Computed values

- TbIr2B2(010) surface (Fddd, no. 70), 4.6 Å thin film: PBEsol surface formation energy 2.1 J/m²
- SnTe(11-20) surface (P6_3/mmc, no. 194), 10.8 Å thin film: mBEEF (remark: doubtful: it includes the strain energy of another functional's geometry) surface formation energy 0.3 J/m²
- SrNiF6(11-20) surface (R-3m, no. 166), 3.6 Å thin film: HISS (remark: doubtful: it includes the strain energy of another functional's geometry) surface formation energy 0.2 J/m²
- L12 TaIr3 (Pm-3m), (311) surface, 3.5 Å film: MACE-MPA-0 (machine-learned potential) surface formation energy 3.0 J/m²
- roterbärite (CuPdBiSe3), (001)-oriented surface, 20.0 Å thin film: PBEsol surface formation energy 0.3 J/m²
- TiAl5(100) surface (Cmmm, no. 65), 7.9 Å thin film: r2SCAN surface formation energy 1.4 J/m²
- Sc4AsSe4(110) surface (I4/m, no. 87), 12.0 Å thin film: PBEsol surface formation energy 1.0 J/m²
- rock-salt ThN(001) surface (Fm-3m, no. 225), 7.7 Å thin film: r2SCAN surface formation energy 1.3 J/m²
- bcc Au(311) surface, 12.2 Å thin film: EAM (force field) surface formation energy 0.8 J/m²; vs measured: Au (Fm-3m): mean surface energy = 1.41 J/m² (at melting point, in vacuum, zero creep)
- GaAlNAs(100) surface (Pmn2_1, no. 31), 8.7 Å thin film: r2SCAN+D4 surface formation energy 0.8 J/m²
- InAl4PAs4(010) surface (Cm, no. 8), 6.1 Å thin film: PBEsol surface formation energy 0.8 J/m²
- Sc5SeS5(010) surface (P-1, no. 2), 16.4 Å thin film: HSE06 (remark: doubtful: it includes the strain energy of another functional's geometry) surface formation energy 1.5 J/m²
- Ga2Al2NP3(010) surface (Cm, no. 8), 5.5 Å thin film: PET-OMAD-S+D3(BJ) (machine-learned potential) surface formation energy 1.3 J/m²
- HfZrB4 (P6/mmm), (11-20) surface, 6.3 Å film: r2SCAN+SOC (remark: doubtful: it includes the strain energy of another functional's geometry) surface formation energy 3.6 J/m²
- CsInBr3(10-10) surface (R-3, no. 148), 9.4 Å thin film: LDA (remark: doubtful: it includes the strain energy of another functional's geometry) surface formation energy 0.2 J/m²
- Ga3Al2N2P3 (I-4m2), (100) surface, 3.6 Å film: vdW-DF3-opt2 (remark: doubtful: it includes the strain energy of another functional's geometry) surface formation energy 0.8 J/m²